Computed values

Compound, Space group, System, Functional, Result
tetragonal Br2Cl4Cs2Te, I4/mmm, "(100) facet, 11.3-Å-thick slab", N12-SX, E_vac − E_CBM 3.4 eV
tetragonal La2Rh4GaSn3 intermetallic, P-4m2, "Ga_{La}[0] defect, 30-atom cell, chemical potentials of the pure elements", PET-OMAD-S (machine-learned potential), defect formation enthalpy ΔHf 1.9 eV
monoclinic CMo2N3Nb2, P2/m, -, DFT-LDA, density of states N(E) averaged over approximately EF ± 0.4 eV 0.288 states/eV per atom
tetragonal Br5Fr2NbSe, I4mm, "(100) facet, 11.3-Å-thick slab", r2SCAN meta-GGA, computed minimum direct energy gap 1.593 eV
monoclinic Hf4CoBi2 intermetallic, C2/c, "Ru_{Co} defect, on 1 of 4 sublattice sites", DFT (PBEsol), substitutional energy -0.1 eV
trigonal CdZn2Se3 (cadmium zinc selenide), P3m1, "(11-20) facet, 6.1-Å-thick slab", r2SCAN meta-GGA, E_vac − E_CBM 3.8 eV
trirutile O6V2W, -, "Cu_{W} defect, on 1 of 4 sublattice sites", r2SCAN meta-GGA, density of states N(E) averaged over approximately EF ± 0.4 eV 0.234 states/eV per atom; spin polarization near the Fermi level 97.72 %; net spin magnetic moment per cell 11 μB; largest atomic spin magnetic moment 1.514 μB
rhombohedral Au2Cu3 intermetallic, R-3m, -, PBEsol+SOC, density of states N(E) averaged over approximately EF ± 0.2 eV 0.315 states/eV per atom